Calculated properties

LiSbS2 [Pnma], at 3 GPa by PBEsol (remark: doubtful) → directional harmonic mean hole mass ⟨1/m_h*⟩⁻¹ 3.036 m_e